Compound	System	Theory	Remark	Result
an O vacancy with added H and F near the interface of amorphous Al2O3 on amorphous InGaZnO4	1.5 Å into the amorphous InGaZnO4 from interface 1	HISS	one site in one model; a nearby site is lower; a lower state of another sort isn't counted; a lower structure may be missing; not checked against measurements	passivation reaction energy (negative if exothermic) exchanging atoms with H2 molecules and F2 molecules (Fermi level at mid-gap of amorphous InGaZnO4) -5.89 eV; passivation reaction energy (negative if exothermic) from HF (Fermi level at mid-gap of amorphous InGaZnO4) -2.85 eV
an O vacancy with added H and F near the interface of amorphous HfO2 on amorphous In3GaZn2O8	0.5 Å into the amorphous In3GaZn2O8 from interface 1	HISS	one site in one model; a lower structure may be missing; not checked against measurements	passivation reaction energy (negative if exothermic) exchanging atoms with H2 molecules and F2 molecules (Fermi level at mid-gap of amorphous In3GaZn2O8) -5.83 eV; passivation reaction energy (negative if exothermic) from HF (Fermi level at mid-gap of amorphous In3GaZn2O8) -2.79 eV
O vacancy with added H and F near the a-SiO2/a-InGaZnO4 interface (model 2)	5.7 Å into the a-SiO2 from interface 1	HISS	one site in one model; not checked against measurements	passivation reaction energy (negative if exothermic) exchanging atoms with H2 molecules and F2 molecules (Fermi level at mid-gap of amorphous InGaZnO4) -4.56 eV; passivation reaction energy (negative if exothermic) from HF (Fermi level at mid-gap of amorphous InGaZnO4) -1.52 eV